First-principles data

| crystal | case | theory | remark | result |
|---|---|---|---|---|
| In_Ir defect 0.6 Å beneath the Si-terminated (011) surface of IrSi | cell edges b₀ < a₀ < c₀, In sits off the site in the optimized structure | r²SCAN+rVV10 on rescaled rev-vdW-DF2 geometries | the same calculation in rev-vdW-DF2 missed its lab check on pure metals | substitution energy (In taken from gaseous InH3 minus 3/2 H2, Ir returned to solid Ir) -1.60 eV |
| amorphous Si₃N₄ with 4.3 NH₂ and 4.3 NH per 100 Å² of surface | Mo(C6H6)2 adsorbed on a full inhibitor layer of acetic acid (bound by AcOH + NH2* → C2H3O2* + NH3; 4.3 per nm²), less one molecule per cell,, supercell area 1.16 nm², p_gas = 10 Pa | transition-state theory on optB88-vdW//r²SCAN+rVV10 | not checked against measurements; a structure isn't fully relaxed; one patch of a glass that a learned potential made; the slab has a lower form; with estimated vibrations | log10 of the equilibrium fractional coverage by the intact molecule, ignoring reactions (250 °C) -3.5 |
| H_i in a-In-Ga-Zn-O (In:Ga:Zn = 2:1:2) | 161-atom supercell, sample 7, E_F at the CBM, referenced to ½H₂ | r2SCAN | a learned potential made the glass; not checked against measurements | formation energy at the most stable site (charge +1) -1.46 eV; formation energy at the most stable site (charge -1, counting only the hydride at -1) 0.93 eV |
| solution-phase binding step F⁻ + [CoF₃(H₂O)₃]⁻ ⇄ [CoF₄(H₂O)₂]²⁻ + H₂O (solvent: water) | - | r²SCAN-D4/SMD//B3LYP-D4 with 12 explicit outer waters | the same calculation in ωB97M-V/SMD missed its lab check; the method's mean absolute error on like measurements is 1.9 log units | log10 of the binding constant at 25 °C -7.4 |
| α-cristobalite SiO2(101) with 4.9 single silanols per nm² | C atom (in C6H14O3V; bonded to H, O and 2 C; one of 2 alike) of the adsorbed product of the step O-H* + VO(OiPr)3 → O-VO(OiPr)2* + iPrOH, coverage 0.61 per nm² | PBEsol ΔSCF on r²SCAN+rVV10 geometries | its lab check passed, but had no case like this; the product may have lower forms | core-level C 1s binding energy (from the vacuum level of the adsorbate-free surface, calibrated to one measured line) 292.17 eV |
| otherwise H-covered Si0.75Ge0.25(001)-2×1, strained to the lattice of Si (−1.0%) | reaction Si2H6(g) → SiH3* + SiH3* (dissociative adsorption) at the two atoms of one dimer (bare Si and bare Si), 2.36 nm² cell | ωB97M-V//r²SCAN+rVV10 with a CCSD(T) cluster correction | not checked against measurements; one random arrangement of the alloy | adsorption energy before reaction (negative if bound) -0.46 eV; reaction energy (from the separated reactants to the product) -2.75 eV |
| monoclinic zirconia | Ti_Zr center, charge +1, spin 1/2, about C1 symmetry, nucleus: Zr with 7 O at 2.04 to 2.26 Å, 2.26 Å from the atom with the most spin | r²SCAN on HSE06 geometries | a lower, rearranged state exists | net spin on the atom (in its Voronoi cell) -0.013 electrons |
| porous organosilicate glass (SiCOH) with two methyl groups to three Si (modelled as Si27C18O45H54) | reaction Si-O + NH3 → Si-NH2 + H-O of one molecule with one Si-O bond, at one 1.62 Å bond picked as typical, with the attacked Si bonded to 3 O and 1 C, and the leaving O to 2 Si at an angle of 141° to the bond | r²SCAN+rVV10 | not checked against measurements; the glass is a bond-switching model | energy of the molecule beside the bond before it reacts (relative to the free gas and the empty glass) -0.29 eV |